r²SCAN run on BaMgAgGa (R3m) finished: density of states within about 0.4 eV of the Fermi level = 0.571 states/eV per atom
r2SCAN+SOC run on Bi4 In1 Se7 (P3̄m1), Inᵢ⁰, 36-atom host supercell finished: density of states within about 0.4 eV of the Fermi level = 0.283 states/eV per atom
GGA-PBEsol run on W3Mo (C2/m) finished: density of states within about 0.4 eV of the Fermi level = 0.524 states/eV per atom
HISS run on K2TaSnO6 (Fm-3m), Sb substituting for Sn, 1 in 4 finished: density of states within about 0.4 eV of the Fermi level = 0.345 states/eV per atom
r2SCAN+rVV10 run on tetragonal Pt₃Al (P4/mbm) finished: density of states within about 0.4 eV of the Fermi level = 0.510 states/eV per atom
DFT-LDA run on P1 S1 U1 (P4/nmm), Oᵢ⁰, 24-atom host supercell finished: density of states within about 0.4 eV of the Fermi level = 1.666 states/eV per atom, spin polarisation near the Fermi level = 54.31 %, net spin moment of the cell = 15.05 μB, largest spin moment on one atom = 1.734 μB
rVV10 run on 4H-niobium diselenide, Zn_Nb (site 1 of 3), doped with 6.25% zinc (remark: doubtful: the cells may differ in a second way, such as a distortion that only some of them made, so their differences needn't come from the stated change) finished: density of states within about 0.4 eV of the Fermi level = 0.714 states/eV per atom
mBEEF run on Ga3 Ni4 Sn1 Sr2 (C222) finished: density of states within about 0.4 eV of the Fermi level = 0.551 states/eV per atom
r2SCAN+rVV10 run on Cu10 In1 La1 (Pmmm), Pt_Cu (site 3 of 5), site fraction 1/20 finished: density of states within about 0.4 eV of the Fermi level = 0.393 states/eV per atom
vdW-DF3-opt2 run on purple plague (AuAl₂) (Fm3̄m), Ga_Au, doped with 12.5% gallium finished: density of states within about 0.4 eV of the Fermi level = 0.262 states/eV per atom
HSE run on Al1 Ga2 (P4/mmm), In_Ga, site fraction 1/36 finished: density of states within about 0.4 eV of the Fermi level = 0.350 states/eV per atom
GGA-PBEsol run on Hf8SbAs3 (Amm2) finished: density of states within about 0.4 eV of the Fermi level = 0.564 states/eV per atom, energy of mixing from Hf2As and Hf2Sb in the I4/mmm structure = 21.93 meV/atom
HSE06+D3(BJ) run on WMo2VS8 (P-6m2), neutral O interstitial, 36-atom cell finished: density of states within about 0.4 eV of the Fermi level = 0.038 states/eV per atom, spin polarisation near the Fermi level = 1.51 %, net spin moment of the cell = 3.025 μB, largest spin moment on one atom = 1.086 μB
GGA-PBEsol run on Al2 Pd1 Sc4 Zn1 (R3̄m) finished: density of states within about 0.4 eV of the Fermi level = 0.699 states/eV per atom
rSCAN run on Ge4 In1 Sr2 Zn3 (P4̄m2) finished: density of states within about 0.4 eV of the Fermi level = 0.212 states/eV per atom
r²SCAN run on C5 Cr2 Hf2 Nb1 (R3m), V_Hf⁰ (site 2 of 2), 40-atom host supercell finished: density of states within about 0.4 eV of the Fermi level = 0.339 states/eV per atom, spin polarisation near the Fermi level = 33.08 %, net spin moment of the cell = 15.12 μB, largest spin moment on one atom = 2.144 μB
OFR2 run on In1 Ir4 Se8 (I4̄m2), Rh_Ir, site fraction 1/8 finished: density of states within about 0.4 eV of the Fermi level = 0.491 states/eV per atom
DFT-LDA run on Ag1 Cu1 (R3̄m), Cd_Ag (site 3 of 3), doped with 20% cadmium finished: density of states within about 0.4 eV of the Fermi level = 0.285 states/eV per atom
DFT-LDA run on Ag1 Au1 Ba2 Pb12 (I4/mmm) finished: density of states within about 0.4 eV of the Fermi level = 0.403 states/eV per atom
r2SCAN+SOC run on Ba3Sc2TaO9 (P-3m1), neutral Ba vacancy (site 2 of 2), 30-atom cell finished: density of states within about 0.4 eV of the Fermi level = 0.727 states/eV per atom
GGA-PBEsol run on fluorite-type PtSn2 (Fm-3m), Zr substituting for Sn, 1 in 16 finished: density of states within about 0.4 eV of the Fermi level = 0.370 states/eV per atom
DFT-LDA run on Ag4 As1 Sb3 Se8 (R3̄m) finished: density of states within about 0.4 eV of the Fermi level = 0.199 states/eV per atom
HSE run on La3HfSb5 (P63/mcm), neutral La vacancy, 36-atom cell finished: density of states within about 0.4 eV of the Fermi level = 0.341 states/eV per atom
rVV10 run on Hf5Se7Te3 (P3m1), neutral Te vacancy (site 1 of 3), 45-atom cell finished: density of states within about 0.4 eV of the Fermi level = 0.326 states/eV per atom